r2SCAN+rVV10 run on YbH₆S₄O₁₆ (No. 2) finished: calculated band gap with SOC = 0.00 eV
hybrid DFT (HSE06) run on Bi₂NdO₄I (No. 123) (remark: 4f levels left out) finished: calculated band gap with SOC = 1.64 eV, calculated minimum direct band gap with spin-orbit coupling = 1.86 eV
GW (G₀W₀@r2SCAN) run on Bi2SnSe4 (R-3m) finished: calculated band gap with SOC = 0.26 eV, calculated minimum direct band gap with spin-orbit coupling = 0.26 eV
GW (G₀W₀@r2SCAN) run on RuSi₂ (No. 64) finished: calculated band gap with SOC = 0.91 eV
DFT (r2SCAN) run on BiEr₃Na₄S₈ (No. 166) (remark: 4f levels left out) finished: calculated band gap with SOC = 2.48 eV
hybrid DFT (HSE06) run on Ba2.688Sr0.312GeO (Pnma), random alloy finished: calculated band gap with SOC = 0.56 eV, calculated band gap bowing parameter = 0.24 eV
r2SCAN+rVV10 run on RbCe2CuTe4 (Cmcm) finished: calculated band gap with SOC = 0.59 eV
DFT (r2SCAN) run on ScIrO4 (P21/c) finished: calculated band gap with SOC = 0.12 eV